Calculated properties

Compound; Space group; Case; Theory; Length of the slip vector, b [angstrom]
InP; P63mc; slip by 1/3[1-100] on (0001), in the glide set; r2SCAN meta-GGA; 2.407
indium(III) nitride; P6_3mc, No. 186; γ-line for a rigid shift of 1/3[-12-10] on the (10-10) plane, between atomic planes 2.08 Å apart, under 3% tensile strain along the plane's normal, counting the work against that constant stress; r2SCAN meta-GGA; 3.548
boron nitride; P6_3mc, No. 186; γ-line for a rigid shift of 1/3[-1-123] on the (11-22) plane, between atomic planes 0.82 Å apart; r2SCAN meta-GGA; 4.917
silicon; Fd-3m, No. 227; γ-line for a rigid shift of 1/2[1-10] on the (111) plane, in the shuffle set, with 2×10²⁰ free electrons per cm³; r2SCAN meta-GGA; 3.850
cadmium telluride; F-43m, No. 216; γ-line for a rigid shift of 1/6[11-2] on the (111) plane, in the glide set, under 2% tensile biaxial strain in the plane; r2SCAN meta-GGA; 2.731
CoSi2; Fm-3m; slip by 1/2[1-10] on (111), between atomic planes 1.54 Å apart, under 3% compressive strain along the plane's normal, counting the work against that constant stress; r2SCAN meta-GGA; 3.759
germanium; Fd-3m, No. 227; γ-line for a rigid shift of 1/2[1-10] on the (111) plane, in the shuffle set, under 3% tensile strain along the plane's normal, counting the work against that constant stress; r2SCAN meta-GGA; 4.014
AlIr; Pm-3m, No. 221; slip along [001] on the (110) plane, under 2% tensile biaxial strain in the plane; r2SCAN meta-GGA; 3.054
AlTi2N; P6_3/mmc, No. 194; γ-line for a rigid shift of 1/3[11-20] on the (0001) plane, between atomic planes 2.24 Å apart; r2SCAN meta-GGA; 2.977
aluminum antimonide; F-43m, No. 216; γ-line for a rigid shift of 1/2[1-10] on the (111) plane, in the shuffle set, with 10×10²⁰ free electrons per cm³; r2SCAN meta-GGA; 4.368
TiAl; P4/mmm; slip by 1/6[11-2] on (111), under 2% tensile biaxial strain in the plane; r2SCAN meta-GGA; 1.680
gallium(III) phosphide; F-43m, No. 216; γ-line for a rigid shift of 1/6[11-2] on the (111) plane, in the glide set; r2SCAN meta-GGA; 2.226
tungsten disilicide; I4/mmm, No. 139; γ-line for a rigid shift of 1/2[1-11] on the (110) plane, between atomic planes 2.34 Å apart, under 3% tensile strain along the plane's normal, counting the work against that constant stress; r2SCAN meta-GGA; 4.514
zinc sulphide; F-43m, No. 216; γ-line for a rigid shift of 1/6[11-2] on the (111) plane, in the glide set, with 10×10²⁰ free electrons per cm³; r2SCAN meta-GGA; 2.201
titanium monocarbide; Fm-3m, No. 225; γ-line for a rigid shift of 1/2[1-10] on the (110) plane, under 2% compressive biaxial strain in the plane; r2SCAN meta-GGA; 2.999
V2AlC; P63/mmc; slip by 1/3[11-20] on (0001), between atomic planes 2.16 Å apart; r2SCAN meta-GGA; 2.886